At the DFT-r2SCAN level, a sheet of HfZrSe3Te (+1% biaxial strain in its plane) shows an ionization potential of 5.2 eV.